r2SCAN on a learned potential's geometries predicts that an extra N atom in amorphous Al60Ti40 (mean over cells) (remark: a learned potential made the glass) has a mean jump length a along the easiest percolation path of 1.3 Å.